Calculated properties

We ran harmonic transition-state theory on r²SCAN+rVV10//rev-vdW-DF2 on the reaction Ru(C2H5)Cp(CO)2* → Ru(cyclo[CCHCHCHCH])(C2H5)(CO)2* + H* on Ru(10-15) precovered with 8.9 NH per nm² (1.69 nm² cell) (remark: the same calculation in rev-vdW-DF2 missed its lab check on clean surfaces' barriers; may be too fast, as any rise to the separated fragments isn't counted) and found that its log10 of the forward rate constant in s⁻¹ at 200 °C is 3.7, its log10 of the forward rate constant in s⁻¹ at 300 °C is 5.4, its log10 of the forward rate constant in s⁻¹ at 400 °C is 6.7 and its decadic logarithm of the reactive sticking coefficient at 300 °C in the absence of blocking by the layer is 0.0.

We ran harmonic transition-state theory on rev-vdW-DF2 on CHNH(a) → CH(a) + NH(a) at the Si-terminated NbSi2(10-12) surface (remark: this method missed its lab check on barriers) and found that its log10 of the forward rate constant in s⁻¹ at 200 °C is 7.2, its log10 of the forward rate constant in s⁻¹ at 300 °C is 8.3 and its log10 of the forward rate constant in s⁻¹ at 400 °C is 9.1.

We ran harmonic transition-state theory on optB88-vdW//rev-vdW-DF2 on the reaction cyclo[C(CCH)CCHCHCHCH]* → cyclo[C(C)CCHCHCHCH]* + CH* on Mo(110) precovered with 10.7 O per nm² (1.12 nm² cell) (remark: the same calculation in rev-vdW-DF2 missed its lab check on clean surfaces' barriers; the layer rearranges into a higher form than its reference, and a lower one may exist; the layer has a lower arrangement that the search missed; the barrier may be too high, as the path starts above the reactants' lowest state) and found that its log10 of the forward rate constant in s⁻¹ at 200 °C is -1.8, its log10 of the forward rate constant in s⁻¹ at 300 °C is 0.7 and its log10 of the forward rate constant in s⁻¹ at 400 °C is 2.5.

When the reaction Ti(C6H6)(NH3)* → Ti(C6H6)* + NH3* on N/Ti-terminated TiN(100) is calculated with harmonic transition-state theory on r²SCAN+rVV10//rev-vdW-DF2 (remark: the same calculation in rev-vdW-DF2 missed its lab check on barriers; the saddle has no imaginary mode on a rigid slab), the log10 of the forward rate constant in s⁻¹ at 200 °C is 9.6, the log10 of the forward rate constant in s⁻¹ at 300 °C is 10.1, the log10 of the forward rate constant in s⁻¹ at 400 °C is 10.5 and the 300 °C reverse rate constant per site at unit coverages, log10(k/s⁻¹) is 10.5.

When the reaction Ta(CH3O)3(NH)* → Ta(CH3O)3N* + H* on N-terminated ε-TaN(10-11) is calculated with harmonic transition-state theory on RPBE//rev-vdW-DF2, the log10 of the forward rate constant in s⁻¹ at 200 °C is 6.8, the log10 of the forward rate constant in s⁻¹ at 300 °C is 8.0, the log10 of the forward rate constant in s⁻¹ at 400 °C is 8.8 and the 300 °C reverse rate constant per site at unit coverages, log10(k/s⁻¹) is -2.5.

We ran harmonic transition-state theory on r²SCAN+rVV10//rev-vdW-DF2 on the conversion of H2O* + O* into 2 OH* on the Ir(111) slab (remark: the same calculation in rev-vdW-DF2 missed its lab check on barriers) and found that its log10 of the forward rate coefficient in s⁻¹ per surface site at 200 °C, for unit coverages of the reactants is 7.0, its log10 of the forward rate coefficient in s⁻¹ per surface site at 300 °C, for unit coverages of the reactants is 7.9 and its log10 of the forward rate coefficient in s⁻¹ per surface site at 400 °C, for unit coverages of the reactants is 8.5.

We ran harmonic transition-state theory on rev-vdW-DF2 on the reaction Al(acac)Cl2* → Al(acac)Cl* + Cl* on Al-terminated θ-CuAl2(001) (acac: acetylacetonate) (remark: this method missed its lab check on barriers; an adsorbate has partly split) and found that its log10 of the forward rate constant in s⁻¹ at 200 °C is 9.7, its log10 of the forward rate constant in s⁻¹ at 300 °C is 10.2 and its log10 of the forward rate constant in s⁻¹ at 400 °C is 10.6.

We ran harmonic transition-state theory on RPBE//rev-vdW-DF2 on the reaction Ti(CH3NCH2)* → Ti* + CH3NCH2* on Si-terminated TiSi(210) (axes b < c < a) and found that its log10 of the forward rate constant in s⁻¹ at 200 °C is -0.6, its log10 of the forward rate constant in s⁻¹ at 300 °C is 1.8, its log10 of the forward rate constant in s⁻¹ at 400 °C is 3.5 and its 300 °C reverse rate constant per site at unit coverages, log10(k/s⁻¹) is 10.1.

When the elementary step CH3CH2CH* + * → CH3CH2C* + H* on Rh(211) is calculated with harmonic transition-state theory on rev-vdW-DF2 (remark: this method missed its lab check on barriers), the log10 of the forward rate constant in s⁻¹ at 200 °C is 11.5, the log10 of the forward rate constant in s⁻¹ at 300 °C is 11.8, the log10 of the forward rate constant in s⁻¹ at 400 °C is 11.9 and the 300 °C reverse rate constant per site at unit coverages, log10(k/s⁻¹) is 5.9.

We ran harmonic transition-state theory on optB88-vdW//rev-vdW-DF2 on dissociation of adsorbed Si2Cl6 into SiCl2SiCl3* and Cl* on Si-terminated NiSi2(111) (remark: the same calculation in rev-vdW-DF2 missed its lab check on barriers) and found that its log10 of the forward rate constant in s⁻¹ at 200 °C is 5.6, its log10 of the forward rate constant in s⁻¹ at 300 °C is 6.7, its log10 of the forward rate constant in s⁻¹ at 400 °C is 7.6, its 300 °C reverse rate constant per site at unit coverages, log10(k/s⁻¹) is -2.8 and its base-10 logarithm of the reactive sticking coefficient at 300 °C is -5.0.

When the reaction Al(CH2CHCH2)(N(CH3)2)* → Al(CH2CHCH2)* + N(CH3)2* on Al/Co-terminated CoAl(110) is calculated with harmonic transition-state theory on optB88-vdW//rev-vdW-DF2 (remark: the same calculation in rev-vdW-DF2 missed its lab check on barriers), the log10 of the forward rate constant in s⁻¹ at 200 °C is 4.1, the log10 of the forward rate constant in s⁻¹ at 300 °C is 5.7, the log10 of the forward rate constant in s⁻¹ at 400 °C is 6.9 and the 300 °C reverse rate constant per site at unit coverages, log10(k/s⁻¹) is 8.8.

When the reaction BH* → B* + H* on Cu(111) is calculated with harmonic transition-state theory on optB88-vdW//rev-vdW-DF2 (remark: the same calculation in rev-vdW-DF2 missed its lab check on barriers), the log10 of the forward rate constant in s⁻¹ at 200 °C is -1.5, the log10 of the forward rate constant in s⁻¹ at 300 °C is 1.0, the log10 of the forward rate constant in s⁻¹ at 400 °C is 2.8 and the 300 °C reverse rate constant per site at unit coverages, log10(k/s⁻¹) is 10.1.

When the splitting of adsorbed SiBr2Cl2 into adsorbed SiBr2Cl and one chlorine adatom on the silicon-terminated (10-11) plane of hexagonal MoSi2 is calculated with harmonic transition-state theory on rev-vdW-DF2 (remark: this method missed its lab check on barriers), the log10 of the forward rate constant in s⁻¹ at 200 °C is 4.5, the log10 of the forward rate constant in s⁻¹ at 300 °C is 5.9, the log10 of the forward rate constant in s⁻¹ at 400 °C is 6.9 and the base-10 logarithm of the reactive sticking coefficient at 300 °C is -7.0.

We ran harmonic transition-state theory on RPBE//rev-vdW-DF2 on RhH(PF3)(a) → RhH(a) + PF3(a), RhAl(110), Al/Rh termination (remark: the barrier may be too low, as DFT didn't follow the whole path; an earlier saddle may be higher) and found that its log10 of the forward rate constant in s⁻¹ at 200 °C is 2.4, its log10 of the forward rate constant in s⁻¹ at 300 °C is 4.2, its log10 of the forward rate constant in s⁻¹ at 400 °C is 5.4 and its 300 °C reverse rate constant per site at unit coverages, log10(k/s⁻¹) is 6.4.

We ran harmonic transition-state theory on RPBE//rev-vdW-DF2 on the dissociation of TiI4* into TiI3* and I* on the Si-terminated C54 TiSi2(111) surface precovered with 17.6 Ti atoms/nm² (1.36 nm² cell) (remark: an adsorbed state may be short-lived; it may split as it lands; may be too fast, as any rise to the separated fragments isn't counted) and found that its log10 of the forward rate constant in s⁻¹ at 200 °C is 12.4, its log10 of the forward rate constant in s⁻¹ at 300 °C is 12.5 and its log10 of the forward rate constant in s⁻¹ at 400 °C is 12.5.

When dissociation of adsorbed CHCHC into CHCC* and H* on Al-terminated Al3Ti(110) is calculated with harmonic transition-state theory on rev-vdW-DF2 (remark: this method missed its lab check on barriers; the surface itself rearranges; the saddle is mainly another motion than the bond's breaking), the log10 of the forward rate constant in s⁻¹ at 200 °C is 0.9, the log10 of the forward rate constant in s⁻¹ at 300 °C is 3.0, the log10 of the forward rate constant in s⁻¹ at 400 °C is 4.6 and the 300 °C reverse rate constant per site at unit coverages, log10(k/s⁻¹) is 3.9.

When the surface step RuH2(PF3)(ads) → RuH(PF3)(ads) + H(ads) on CsCl-structured RuSi(110) with mixed Ru/Si termination is calculated with harmonic transition-state theory on rev-vdW-DF2 (remark: this method missed its lab check on barriers), the log10 of the forward rate constant in s⁻¹ at 200 °C is 8.1, the log10 of the forward rate constant in s⁻¹ at 300 °C is 9.0, the log10 of the forward rate constant in s⁻¹ at 400 °C is 9.6 and the 300 °C reverse rate constant per site at unit coverages, log10(k/s⁻¹) is 10.3.

When the reaction C2H4* → 2 CH2* on Al-terminated γ-TiAl(110) is calculated with harmonic transition-state theory on rev-vdW-DF2 (remark: this method missed its lab check on barriers), the log10 of the forward rate constant in s⁻¹ at 200 °C is 3.8, the log10 of the forward rate constant in s⁻¹ at 300 °C is 5.4, the log10 of the forward rate constant in s⁻¹ at 400 °C is 6.6, the 300 °C reverse rate constant per site at unit coverages, log10(k/s⁻¹) is -5.1 and the base-10 logarithm of the reactive sticking coefficient at 300 °C is -9.0.

We ran harmonic transition-state theory on optB88-vdW//rev-vdW-DF2 on the reaction CH2NH2* → CH2NH* + H* on Al/Ni-terminated NiAl(110) (remark: the same calculation in rev-vdW-DF2 missed its lab check on barriers) and found that its log10 of the forward rate constant in s⁻¹ at 200 °C is 4.0, its log10 of the forward rate constant in s⁻¹ at 300 °C is 5.6, its log10 of the forward rate constant in s⁻¹ at 400 °C is 6.7 and its 300 °C reverse rate constant per site at unit coverages, log10(k/s⁻¹) is 4.8.

When the reaction W((CH3)3CN)2(N(CH3)2)2* → W((CH3)3CN)2(CH3NCH2)(N(CH3)2)* + H* on Si-terminated tetragonal WSi2(112) is calculated with harmonic transition-state theory on rev-vdW-DF2 (remark: this method missed its lab check on barriers), the log10 of the forward rate constant in s⁻¹ at 200 °C is -3.9, the log10 of the forward rate constant in s⁻¹ at 300 °C is -0.9, the log10 of the forward rate constant in s⁻¹ at 400 °C is 1.2, the 300 °C reverse rate constant per site at unit coverages, log10(k/s⁻¹) is -5.6 and the base-10 logarithm of the reactive sticking coefficient at 300 °C is -0.9.

When the reaction Al(C2H5)2(acac)* → Al(C2H5)2* + acac* on Al-terminated RuAl(100) (acac: acetylacetonate) is calculated with harmonic transition-state theory on rev-vdW-DF2 (remark: this method missed its lab check on barriers; only an estimate, as no saddle converged), the log10 of the forward rate constant in s⁻¹ at 200 °C is -5.6, the log10 of the forward rate constant in s⁻¹ at 300 °C is -2.2, the log10 of the forward rate constant in s⁻¹ at 400 °C is 0.3, the 300 °C reverse rate constant per site at unit coverages, log10(k/s⁻¹) is 10.4 and the base-10 logarithm of the reactive sticking coefficient at 300 °C is -0.1.

When the reaction cyclo[CH(SiCl)CHCHCHCH]* → cyclo[CH(Si)CHCHCHCH]* + Cl* on Si-terminated ZrSi2(021) (axes c < a < b) is calculated with harmonic transition-state theory on optB88-vdW//rev-vdW-DF2 (remark: the same calculation in rev-vdW-DF2 missed its lab check on barriers), the log10 of the forward rate constant in s⁻¹ at 200 °C is 10.5, the log10 of the forward rate constant in s⁻¹ at 300 °C is 11.2, the log10 of the forward rate constant in s⁻¹ at 400 °C is 11.7 and the 300 °C reverse rate constant per site at unit coverages, log10(k/s⁻¹) is 3.1.

When the reaction Mo(NH2)Br4* → Mo(NH)Br4* + H* on Mo/N-terminated β-Mo2N(001) is calculated with harmonic transition-state theory on rev-vdW-DF2 (remark: this method missed its lab check on barriers), the log10 of the forward rate constant in s⁻¹ at 200 °C is 1.4, the log10 of the forward rate constant in s⁻¹ at 300 °C is 3.5, the log10 of the forward rate constant in s⁻¹ at 400 °C is 4.9 and the 300 °C reverse rate constant per site at unit coverages, log10(k/s⁻¹) is 1.5.

We ran harmonic transition-state theory on RPBE//rev-vdW-DF2 on the surface reaction CHCHCHCHCH_ads → CHCHCHCCH_ads + H_ads on CoSi(100), Co/Si termination and found that its log10 of the forward rate constant in s⁻¹ at 200 °C is 4.1, its log10 of the forward rate constant in s⁻¹ at 300 °C is 5.6, its log10 of the forward rate constant in s⁻¹ at 400 °C is 6.8 and its 300 °C reverse rate constant per site at unit coverages, log10(k/s⁻¹) is 12.1.